DFT results

Within r²SCAN, Cu3GaAl2O6 (space group P-3m1) (temperature: 300) is found to have a lattice thermal conductivity along c at 300 K by the Boltzmann equation in r2SCAN of 51.02 W/(m K).